Compound & Symmetry & System & Theory & Remark & Result \\
\hline
K$_3$P$_6$N$_{11}$ & P4$_1$32 & Na$_{\mathrm{K}}$ defect, equilibrated with the material's decomposition phases, lattice site 8c (0.75, 0.75, 0.75) & r2SCAN with HSE06 band edges & - & charge-state 0 formation energy (E$_F$ at the VB maximum) 0.19 eV \\
Si & - & (Bi$_{\mathrm{Si}}$–P$_{\mathrm{Si}}$) defect complex & hybrid DFT (HSE06) & shallow levels aren't counted & highest stable charge state 2 e; lowest stable charge state q$_{min}$ 0 e \\
Y4N2Te2Se & C2/m & (001) surface, ending in Te over Y, from the bulk band edges & hybrid DFT (HSE06) & - & ionisation energy 5.71 eV \\
GeSb4S7 & P21/m & Sb on Ge's site, in the growth that favours it most & r2SCAN+rVV10 with HSE06 band edges & - & defect formation energy at mid-gap -0.22 eV \\
AgInTeS & Cc & Ag on In's site & hybrid DFT (HSE06) & - & double acceptor level (−/2−) above E$_v$ 0.80 eV; double acceptor level (−/2−) below E$_c$ 0.36 eV \\
RbDyS$_2$ & R-3m & P$_{\mathrm{S}}$ defect, optimal growth conditions for forming the defect & r2SCAN+rVV10 with HSE06 band edges & - & charge-state +3 formation energy (E$_F$ at the VB maximum) -0.11 eV; charge-state +2 formation energy (E$_F$ at the VB maximum) 0.30 eV; charge-state +1 formation energy (E$_F$ at the VB maximum) 0.92 eV; charge-state 0 formation energy (E$_F$ at the VB maximum) 1.66 eV; charge-state -1 formation energy (E$_F$ at the VB maximum) 2.96 eV \\
CsNiF3 & R-3m & (10-10) surface, ending in CsF0.5 (out of Cs3Ni3F) over half a plane of F, 0.5 F (out of 2 F), half a plane of F, Cs2Ni1.5F (out of Cs3Ni3F), F, half a plane of F, 1.5 F (out of 2 F), 2 F, half a plane of F, Cs2.5Ni3F (out of Cs3Ni3F) and F, from the bulk band edges & r2SCAN+U & - & ionisation energy 5.97 eV \\
Mg$_3$ZnTe$_4$ & P-43m & (100) face, terminated by half a layer of Mg, with 2 Te beneath & r2SCAN+rVV10 & - & specific surface energy 0.63 J m⁻² \\
kiddcreekite Cu$_6$SnWS$_8$ & - & self-trapped hole (STH) & DFT (r2SCAN) & no self-trapped carrier was found & self-trapping energy 0.00 eV \\
GdAl0.25Ga0.75O3 & Pnma & random alloy & DFT (r2SCAN) & - & average sphere-integrated spin moment magnitude per Gd atom 6.86 μ_B \\
Ho$_2$Al & Pnma & (001) face, Ho-terminated, with Al beneath & DFT (r2SCAN) & - & perpendicular relaxation of the outermost holmium atoms away from the slab's central plane -0.15 angstrom \\
SiC & P6$_3$mc & migration of the Zn interstitial, 4H, neutral & DFT (r2SCAN) & - & energy barrier for migration within the (0 0 1) plane 0.77 eV; upper bound to the energy barrier for migration in three dimensions 1.27 eV \\
Mg3N2 & Ia-3 & interstitial Mg, in the growth that favours it most & r2SCAN with HSE06 band edges & further charges may be stable & charge-state +2 formation energy (E$_F$ at the VB maximum) -2.35 eV; charge-state +1 formation energy (E$_F$ at the VB maximum) 0.27 eV; charge-state 0 formation energy (E$_F$ at the VB maximum) 2.99 eV \\
MnCrSe$_4$ & C2/m & - & r2SCAN+rVV10 & - & net magnetic moment μ 0.88 Bohr magnetons per atom \\
BaCuScTe$_3$ & Cmcm & (011) face, Cu-terminated, with 2 Te beneath, from the bulk band edges & hybrid DFT (HSE06) & - & ionisation energy 5.09 eV \\
fergusonite LaNbO$_4$ & C2/c & (110) face, La-terminated, with O beneath & DFT (r2SCAN) & - & specific surface energy 1.06 J m⁻² \\